* 4H-SiC (space group P63mc), O on C's site next to interstitial H, 4H polytype, charge 0, spin 1/2, on the quasi-cubic site of C, about C1 symmetry, nucleus: Si with 4 C at 1.86 to 1.89 Å, 2.93 Å from the atom with the most spin: DD-PBE0 on HSE06 geometries (remark: this charge is never the stable one; the isotropic part lacks core polarization) isotropic ²⁹Si hyperfine coupling a -20.6 MHz, axial ²⁹Si hyperfine coupling b (A∥ = a + 2b) -2.11 MHz
* Si, substitutional W, charge 0, spin 1, about Td symmetry, nucleus: Si with 3 Si at 2.36 Å and 1 W at 2.45 Å, 2.45 Å from the atom with the most spin, mean of 4 alike: r2SCAN on HSE06 geometries (remark: the isotropic part lacks core polarization) isotropic ²⁹Si hyperfine coupling a 28.4 MHz, axial ²⁹Si hyperfine coupling b (A∥ = a + 2b) 0.63 MHz
* beta-Si3N4 (space group P63/m), interstitial Fe, charge +1, spin 3/2, about S6 symmetry, nucleus: Si with 4 N at 1.72 to 1.75 Å, 2.8 Å from the atom with the most spin, mean of 6 alike: hybrid DFT (HSE06) (remark: the isotropic part lacks core polarization) isotropic ²⁹Si hyperfine coupling a -0.17 MHz, axial ²⁹Si hyperfine coupling b (A∥ = a + 2b) -0.56 MHz